First-principles data

| formula | symmetry | case | functional | surface energy of the lowest termination of (201) at the B-rich limit [J/m²] | work function of the lowest termination of (201) at the B-rich limit [eV] |
|---|---|---|---|---|---|
| W3B2 | P4/mbm | face: (2 0 1), rich: B | DFT (LDA) | 3.17 | 5.10 |